DFT results

compound & symmetry & functional & direct absorption edge (α = 1 μm⁻¹) [eV] & theoretical E_onset − Eg [eV] & direct absorption edge (α = 10 μm⁻¹) [eV] & absorption coefficient at 589 nm from direct transitions [per μm] & η_max of an ideal 0.5 μm thick solar cell (direct transitions only) [%] \\
\hline
GaZrF₅ & P2₁/c & r²SCAN shifted to the HSE06 gap & 4.39 & 0.07 & 4.75 & 0.00 & 0.0 \\
AuPCl₄ & P2₁/c & r²SCAN+rVV10 shifted to the HSE06 gap & 3.06 & 0.07 & 3.12 & 0.00 & 3.8 \\
Bi2WO6 & Aea2 & r²SCAN shifted to the HSE06 gap & 3.80 & 0.48 & 4.62 & 0.00 & 0.5 \\
NaSrAuSe₂ & P2/c & r²SCAN+rVV10 shifted to the HSE06 gap & 3.39 & 0.42 & 3.61 & 0.00 & 1.6 \\
LiC₃O₃N₃H₃Cl & R3m & r²SCAN+rVV10 shifted to the HSE06 gap & 6.44 & 0.01 & 6.60 & 0.00 & 0.0 \\
SrNbF₇ & P2₁/m & r²SCAN shifted to the HSE06 gap & 6.99 & 0.11 & 7.55 & 0.00 & 0.0 \\
C₄H₈Cl₂N₈Zn & P1̄ & r²SCAN+rVV10 shifted to the HSE06 gap & 5.97 & 0.13 & 6.03 & 0.00 & 0.0 \\
BiSbO₄ & Cmcm & r²SCAN shifted to the HSE06 gap & 4.25 & 0.91 & 4.66 & 0.00 & 0.0 \\
beta-BiB₃O₆ & - & r²SCAN shifted to the HSE06 gap & 5.80 & 0.36 & 5.86 & 0.00 & 0.0 \\
C₁₉H₂₄Cl₂N₂O₉ & P1 & r²SCAN+rVV10 shifted to the HSE06 gap & 3.93 & 0.17 & 4.02 & 0.00 & 0.1 \\
YGa₂BO₆ & C2/c & r²SCAN shifted to the HSE06 gap & 5.54 & 0.17 & 6.32 & 0.00 & 0.0 \\
Lu₂Si₂O₇ & P2₁/c & r²SCAN shifted to the HSE06 gap & 7.18 & 0.49 & 8.10 & 0.00 & 0.0 \\